{"formula": "near-interface V_O–H complex for SiO2 on polar-face 4H-SiC", "case": "a-SiO2, 3.1 Å from interface 1 with the Si-terminated (0001) face of 4H-SiC", "xc": "DFT-HSE06", "remark": "one site in one model; not checked against measurements", "passivation reaction energy (negative if exothermic) exchanging atoms with H2 molecules (Fermi level at mid-gap of 4H-SiC) [eV]": -0.45}
{"formula": "C on N's site with added H near the interface of pseudomorphic Al0.25Ga0.75N on GaN(0001)", "case": "4.2 Å into the GaN from its (0001) gallium-face interface with Al0.25Ga0.75N (interface 1)", "xc": "HISS", "remark": "one site in one model; not checked against measurements", "passivation reaction energy (negative if exothermic) exchanging atoms with H2 molecules (Fermi level at mid-gap of GaN) [eV]": -0.27}
{"formula": "arsenic-vacancy–hydrogen complex near the interface of Al2O3-capped cation-terminated In0.5Ga0.5As(001)", "case": "2.0 Å below interface 1 on the In0.5Ga0.5As side, top Al2O3/cation-terminated In0.5Ga0.5As(001) interface", "xc": "HISS", "remark": "one site in one model; includes a wider rearrangement of the stack; not checked against measurements", "passivation reaction energy (negative if exothermic) exchanging atoms with H2 molecules (Fermi level at mid-gap of In0.5Ga0.5As) [eV]": 0.15}
{"formula": "C on Si's site with added H near the interface of Si3N4 on Si(001)", "case": "3.8 Å into the Si from interface 1", "xc": "DFT-r2SCAN", "remark": "one site in one model; not checked against measurements", "passivation reaction energy (negative if exothermic) exchanging atoms with H2 molecules (Fermi level at mid-gap of Si) [eV]": -0.41}
{"formula": "Mg on Ga's site with added H near the interface of Si3N4 on the polar faces of GaN", "case": "5.9 Å into the GaN from its (0001) gallium-face interface with Si3N4 (interface 1)", "xc": "DFT-HSE06", "remark": "one site in one model; not checked against measurements", "passivation reaction energy (negative if exothermic) exchanging atoms with H2 molecules (Fermi level at mid-gap of GaN) [eV]": -0.08}
{"formula": "C in place of O with additional H near the interface of amorphous SiO2 atop amorphous InGaZnO4 in model 2", "case": "at a depth of 3.4 Å in amorphous InGaZnO4 from interface 2", "xc": "HISS", "remark": "one site in one model; includes a wider rearrangement of the stack; an unsure charge correction; its depth differs with its charge; the passivant doesn't stay bonded at the defect; not checked against measurements", "passivation reaction energy (negative if exothermic) exchanging atoms with H2 molecules (Fermi level at mid-gap of amorphous InGaZnO4) [eV]": -1.91}